DFT results

RuO4 (C2/c) by r2SCAN+D3(BJ) → effective mass of electrons 2.37 m_0
In₆GaAlN₈ (P3m1, No. 156), (0001)-plane biaxial strain: +3% by DFT (LDA) → effective mass of electrons 0.05 m_0
ordered Al₀.₅Ga₀.₅As (P3m1, No. 156), constrained to the AlGaP₂ lattice by DFT (LDA) → effective mass of electrons 0.24 m_0
La2CdTiO6 (Fm-3m) by DFT-PBE → effective mass of electrons 0.84 m_0
ferroelectric lithium tantalate (R3c, No. 161), (112̄0)-plane biaxial strain: -1.2% by DFT-PBEsol → effective mass of electrons 0.87 m_0
Sc2ZnSnO6 (P-6m2) by DFT-PBEsol → effective mass of electrons 0.45 m_0
ordered ZnS₀.₆Se₀.₄ (Cm, No. 8), uniaxially strained by +2% along [001] by DFT-PBE → effective mass of electrons 0.13 m_0
ordered Ge₀.₅Sn₂.₅N₄ (F4̄3m, No. 216), under uniaxial strain of +3% in the [001] direction, other dimensions fixed by SCAN → effective mass of electrons 0.10 m_0
LaLuAl₂O₆ (R32, No. 155) by DFT-r2SCAN → effective mass of electrons 1.47 m_0
strontium hafnate (Imma, No. 74), (001)-plane biaxial strain: -3% by DFT-PBE → effective mass of electrons 0.58 m_0
Rb₆AuCuO₂ (P6̄m2, No. 187) by DFT-PBEsol (remark: doubtful) → effective mass of electrons 0.57 m_0
TaNbV₂O₁₀ (Pm, No. 6), [010]–[100] shear strain: +3.38% by PW91 (remark: doubtful) → effective mass of electrons 1.48 m_0
HfSSe, sheet by DFT-PBEsol (remark: doubtful: the k-points may have missed a band edge, or a crossing of bands) → effective mass of electrons 1.13 m_0
Al6N5P (Cm) by DFT-PBEsol → effective mass of electrons 0.28 m_0
willemite-II silicon nitride, (110)-plane biaxial strain: -4.5% by GLLB-SC (remark: doubtful) → effective mass of electrons 0.62 m_0 [experiment: Si3N4 (amorphous): electron mass 0.5 m_e (film, approximate value)]
Mg₂SnSiO₆ (R3, No. 146) by DFT-PBEsol → effective mass of electrons 0.37 m_0
BP (P-6m2), -1% biaxial strain in the (0001) plane by GFN1-xTB (tight binding) (remark: doubtful) → effective mass of electrons 0.72 m_0 [experiment: unstrained BP (zincblende, F-43m): electron mass 0.67 m_e (300 K)]
manganese phosphorus trisulfide (C2/m, No. 12), uniaxially strained by -0.75% along [010] by rev-vdW-DF2 → effective mass of electrons 1.87 m_0
ordered Ge₀.₁Si₀.₉ (R3m, No. 160) by DFT-PBEsol (remark: doubtful: the k-points may have missed a band edge, or a crossing of bands) → effective mass of electrons 0.27 m_0
Y₆ScInN₈ (C2/m, No. 12), uniaxially strained by +3% along [100] by DFT-r2SCAN → effective mass of electrons 0.29 m_0
Sc₅AlN₆ (P31m, No. 157) by DFT-PBEsol → effective mass of electrons 0.42 m_0
ordered Ga₀.₅Al₀.₅P (P4̄m2, No. 115) by DFT (LDA) (remark: doubtful) → effective mass of electrons 0.47 m_0
LaBiAl₂O₆ (P4/mmm, No. 123) by DFT-PBEsol (remark: doubtful) → effective mass of electrons 0.46 m_0
Cu₂InScO₄ (P3̄m1, No. 164) by DFT-PBEsol → effective mass of electrons 0.49 m_0